AgCuAl (space group I4mm) was studied in GGA-PBE, where its formation energy equals -0.10 eV atom⁻¹.

Within r²SCAN, HCaOCl (space group P63mc) is found to have a formation energy of -2.35 eV atom⁻¹.

Li2HfV (space group Pmmm) was studied in GGA-PBE (remark: doubtful: it includes the strain energy of another functional's geometry), where its formation energy equals 0.40 eV atom⁻¹.

TiWO4 (space group Cmmm) (superlattice with a 1 + 1 repeat) was studied in r²SCAN (remark: doubtful: it includes the strain energy of another functional's geometry), where its formation energy equals -2.62 eV atom⁻¹.

Nb2MoWS2Se6 (space group Pmm2) (superlattice with a 1 + 1 repeat) was studied in r²SCAN+rVV10, where its formation energy equals -0.92 eV atom⁻¹.

Within GGA-PBE, BiSbSe3 (space group Cc) is found to have a formation energy of -0.24 eV atom⁻¹.

BaCaNb2O6 (space group Amm2) was studied in GGA-PBEsol, where its formation energy equals -2.94 eV atom⁻¹.

A two-dimensional structure of ZrNBr was studied in PET-OMat-S+D3(BJ) (machine-learned potential), where its formation energy equals -1.86 eV atom⁻¹.